DFT results

non-crystalline In–Ga–Zn oxide with [In]:[Ga]:[Zn] = 3:1:1, H atom (neighbours Zn at 1.68 Å (which has 3 O), In at 1.94 Å (5 O); nearest O at 2.19 and 2.50 Å) at interstitial H (charge -1; as H on metal; nearest metals Zn at 1.7 Å, In at 1.9 Å, Zn at 2.5 Å, Ga at 3.0 Å and In at 3.1 Å)
functional: r2SCAN
remark: such values missed their lab check, which had only other elements; a learned potential made the glass; usually not the lowest form at this charge; the sign means little, as η is near 1
electric quadrupole coupling constant C_Q of the ²H nucleus: 0.036 MHz
EFG asymmetry parameter η: 0.99

low-density amorphous InGaZnO4 (5.53 g/cm³), O atom (neighbours Ga at 1.85 Å (which has 4 O), Zn at 2.00 Å (4 O), In at 2.06 Å (4 O); 2.88 Å from the defect) at interstitial H (charge -1; as H on metal; nearest metals Zn at 1.7 Å, In at 1.9 Å, Ga at 3.1 Å, Ga at 3.4 Å and Zn at 3.4 Å)
functional: r2SCAN
remark: not checked against measurements; a learned potential made the glass; usually not the lowest form at this charge; without the cell's charged background, about 0.2 eV higher per unit of positive charge; with the core hole its sign may differ
initial-state contribution to the O 1s binding energy shift from the average over O atoms in the defect-free film: -0.57 eV
initial-state O 1s core-level binding energy shift relative to the same atom in the defect-free structure: -0.56 eV

Si-terminated PtSi(011) slab with one N atom substituted for Si in its uppermost atomic plane, indexed with b < a < c, N off-site after relaxation
functional: r2SCAN+rVV10 on rescaled rev-vdW-DF2 geometries
remark: the same calculation in rev-vdW-DF2 missed its lab check on pure metals
substitution energy E_sub with NH3 gas minus 3/2 H2 as the N reservoir and solid Si as the Si reservoir: 3.01 eV

OSG (SiCOH) with two methyl groups per three Si atoms (modeled as Si27C18O45H54), reaction Si-CH3 + NH3 → Si-NH2 + CH4 of one molecule with one Si-CH3 bond, attack on Si bonded to 3 O and 1 C, cleaving one typical 1.84 Å bond to C that carries 3 H and 1 Si, at 109°, 111° and 113° to that bond
functional: transition-state theory on r2SCAN+rVV10
remark: not checked against measurements; the glass is a bond-switching model; no tunnelling or back reaction
lg A at 900 °C (prefactor A in s⁻¹, incl. ZPVE contribution): 12.4

a-SiO2 with an OH site density of 4.1 sites/nm², reaction AlMe3 → AlC2H6* + CH3* (AlMe3 = trimethylaluminium), 1.45 nm² periodic slab, gas held at 10 Pa
functional: transition-state theory on optB88-vdW//r2SCAN+rVV10
remark: r2SCAN+rVV10 missed its lab check on sticking probabilities; one patch of a glass that a learned potential made; the slab has a lower form; with estimated vibrations
decadic logarithm of the rate coefficient in s⁻¹ for reaction out of the adsorbed state at 250 °C: -12.5

tantalum nitride [P-6m2], Ta lattice sites left vacant at random, mean over directions with stationary atoms, defect-to-lattice-site ratio 5.9:100, or 12% of the tantalum positions
functional: r2SCAN + Kubo-Greenwood on PBEsol geometries
remark: not checked against measurements; unreliable and perhaps mostly an artifact, as the method gives even the perfect crystal a sizable resistivity; the host has few or slow carriers, so it may be off severalfold
electrical resistivity in the T → 0 limit: 615 micro-ohm cm
ratio of residual resistivity ρ0 to defect content: 100 μΩ cm per % of sites

amorphous Ga-Zn oxide (Ga:Zn = 2:1), nearest metal to an H on metal at interstitial H (charge -1)
functional: r2SCAN ΔSCF
remark: not checked against measurements; a learned potential made the glass; without the cell's charged background, about 0.2 eV higher per unit of positive charge; most sites include a lasting rearrangement of the glass; most sites probably have a lower form
Ga 2p core-level shift (CLS) averaged over 4 Ga sites and referenced to the mean Ga binding energy in the defect-free film: -0.08 eV
ΔEB(Ga 2p) relative to the Ga average in the defect-free film (minimum of 4 Ga sites): -0.44 eV
highest Ga 2p core-level shift among 4 Ga sites, relative to the mean Ga 2p binding energy of the defect-free film: 0.20 eV

HfO2 [Pca21], interstitial N, in the lowest form on its migration path
functional: r2SCAN
remark: depends on the cell's size; a rival form or path lies close; not checked against measurements
ΔV_rel (q = -3, EF = EV): 11.3 Å^3
relaxation volume for q = -3, EF at the CBM: 5.9 Å^3

ruthenium [P63/mmc], substitutional Sc on the Ru site at a prismatic ⟨a⟩ edge dislocation, Burgers vector b = 1/3⟨11-20⟩, dislocation line ∥ [0001], glide plane (1-100), defect spacing along the line 8.5 Å
functional: PBEsol
nearest-neighbor distance of Sc at the dislocation core: 2.67 Å
Löwdin Q(Sc), core site: 0.36 e
lowest-energy site to core center distance: 1.6 Å
excess Voronoi cell volume at its preferred segregation site in the solute-free core: 21.2 %

reaction Al(CH3)3* → Al(CH3)2* + CH3* on Al/Ni-terminated NiAl(110) precovered with 8.5 CO per nm², surface cell area 0.94 nm²
functional: harmonic transition-state theory on RPBE//rev-vdW-DF2
remark: the barrier may be far too high, as the top wasn't joined to the reactant; no saddle, as the path falls straight to the products
base-10 logarithm of the per-site reverse rate constant in s⁻¹ at 300 °C and unit coverages: 8.7

polar orthorhombic (Pca21) ZrO2 with Ba on 3.12% of the cation sites and compensating vacancies on 1.56% of the O sites, (001) film at -2% biaxial strain, one quasi-random Zr31BaO63 cell, uniform polarization reversal with oxygen crossing the cation planes, through Pbcm
functional: r2SCAN
remark: the same calculation in r2SCAN+rVV10 missed its lab check; real films switch at far lower fields
intrinsic switching field from the maximum slope of the energy path, forward: 17.7 MV/cm
intrinsic coercive field from max. dE/dP along the path, backward switching: 15.5 MV/cm

aqueous conversion of [In(HSO4)(H2O)5]²⁺ (octahedral, singlet, ligand bound by 1 sulfuryl O, protonated at sulfuryl O) to [In(HSO4)(H2O)6]²⁺ (capped trigonal prismatic, singlet, ligand bound by 1 sulfuryl O, protonated at sulfuryl O), balanced by liquid water; ligand, in any protonation state: sulfate
functional: ωB97M-V/SMD//B3LYP-D4 with no outer waters
remark: not checked against measurements
ΔG°(25 °C): 15.8 kJ/mol

orthorhombic tantalum(V) nitride, Na_i center
functional: r2SCAN with HSE06 band edges + a hydrogenic model with r2SCAN's band mass
remark: a lower state may be missing
(0/+) level relative to the valence band maximum: 2.27 eV
(0/+) level's depth below the conduction band minimum: 0.00 eV

Cu [Fm-3m], randomly placed interstitial C atoms, 5.8 per 100 lattice sites, atoms at rest, averaged over directions
functional: r2SCAN + Kubo-Greenwood on PBEsol geometries
remark: not checked against measurements
electrical resistivity in the T → 0 limit: 45.5 micro-ohm cm
ratio of residual resistivity ρ0 to defect content: 7.9 μΩ cm per % of sites

H-terminated Si0.5Ge0.5(100)-(2×1) (one H per dimer atom), reaction Ge-H* + Si2H6 → Ge-SiH3* + SiH4, 1.22 nm² periodic slab, gas held at 10 Pa
functional: transition-state theory on ωB97M-V//r2SCAN+rVV10
remark: r2SCAN+rVV10 missed its lab check on sticking probabilities; one random arrangement of the alloy; with estimated vibrations
decadic logarithm of the rate coefficient in s⁻¹ for reaction out of the adsorbed state at 250 °C: -11.8

pristine (100) surface of TiN, reaction Ru(EtCp)(dmpd) → Ru(EtCp)* + dmpd* (Ru(EtCp)(dmpd) = (2,4-dimethylpentadienyl)(ethylcyclopentadienyl)ruthenium) at a full inhibitor layer of pyridine (bound by pyridine → C5H4N* + ½ H2; 4.5 per nm²), 1.78 nm² periodic slab, gas held at 10 Pa
functional: transition-state theory on optB88-vdW//r2SCAN+rVV10
remark: not checked against measurements; from a constrained structure, not a true saddle; its electronic state is in doubt; with estimated vibrations
decadic logarithm of the rate coefficient in s⁻¹ for reaction out of the adsorbed state at 250 °C: -72.2